At the r2SCAN meta-GGA level, Ta2CrV2N5 (space group P3m1, No. 156) shows a calculated VBM–CBM gap of 0.00 eV.

According to PET-MAD-S 1.6 (machine-learned potential), Ti2MoNbRu4 (space group Pmmm, No. 47) has an average volume per atom of 14.9 Å³/atom.